First-principles data

Q: What does rev-vdW-DF2//r²SCAN+rVV10 give for RuCp2 adsorbed on Si(111), with one Cl on each top Si atom (coverage 0.87 per nm², intact) (remark: not checked against measurements; the gap nearly closes, so it's sensitive to the cell and method)?
A: The ΔE_ads (negative means binding) is -0.41 eV.

Q: What does HSE06+rVV10 on r²SCAN+rVV10 geometries give for Li on free-standing 1L h-BN with a V_B whose 3 under-coordinated rim atoms are replaced by O (remark: the same calculation in r2SCAN+rVV10 missed its lab check)?
A: The maximum binding energy over all sites, relative to the free atom (positive = bound) is 1.07 eV, the energy at the penetration transition state, referenced to the free atom is -0.25 eV, the relative energy of the deepest site (zero: adatom on pristine sheet) is -0.94 eV and the energy of the penetration transition state referenced to the adatom on the pristine sheet is -0.11 eV.